DFT results

With DFT-LDA, we obtain for orthorhombic ordered Si0.5Ge0.5O2 (C2221) (remark: doubtful: it includes the strain energy of another functional's geometry) an energy of mixing from SiO2 and GeO2 in the P41212 structure of 12.82 meV/atom.